Task: estimate the PBEsol on HSE06 geometries result for silver incorporated on the titanium sublattice (Ag_{Ti}) in rutile (titanium dioxide) (charge -2, spin 1/2, about C2h symmetry, nucleus: Ti with 6 O at 1.87 to 2.05 Å, 3.49 Å from the atom with the most spin, mean of 2 alike) (remark: hardly checked against measurements for such a metal).
Answer: isotropic hyperfine parameter a for ⁴⁷Ti 0.12 MHz and ⁴⁷Ti anisotropic hyperfine coupling b (A∥ = a + 2b) -0.51 MHz